With DFT (PBEsol), we obtain for FeB-type TiSi in Pnma (+1% biaxial strain in the (001) plane, other dimensions held) a density of electronic states g(E) within roughly 0.2 eV on either side of the Fermi level of 0.304 states/eV per atom, a strain energy of 3.318 meV atom⁻¹ and a mean in-plane normal stress in the tension-positive convention of 3.590 GPa.